Calculated properties

r²SCAN+rVV10 predicts that a CuInP2S6-type monolayer of AgBiP2Se6 at the transition state of uniform reversal with its dipole like the polar form's (dipole pointing up, out-of-plane field D/ε0, positive pointing up, clamped ions) (remark: not checked against measurements) has an energy relative to its polar form at -2 V/nm of -1.65 meV per 10-atom cell, an energy relative to its polar form at -1 V/nm of -0.26 meV per 10-atom cell, an energy relative to its polar form at -0.4 V/nm of 0.56 meV per 10-atom cell, an energy relative to its polar form at 0 V/nm of 1.11 meV per 10-atom cell, an energy relative to its polar form at 0.4 V/nm of 1.64 meV per 10-atom cell and an energy relative to its polar form at 1 V/nm of 2.44 meV per 10-atom cell.

r²SCAN+rVV10 predicts that a CuInP2S6-type monolayer of CuBiP2Se6 at the transition state of uniform reversal with its dipole like the polar form's (dipole pointing up, out-of-plane field D/ε0, positive pointing up, clamped ions) (remark: not checked against measurements) has an energy relative to its polar form at -2 V/nm of 67.70 meV per 10-atom cell, an energy relative to its polar form at -1 V/nm of 70.89 meV per 10-atom cell, an energy relative to its polar form at -0.4 V/nm of 72.86 meV per 10-atom cell, an energy relative to its polar form at 0 V/nm of 74.20 meV per 10-atom cell, an energy relative to its polar form at 0.4 V/nm of 75.55 meV per 10-atom cell and an energy relative to its polar form at 1 V/nm of 77.61 meV per 10-atom cell.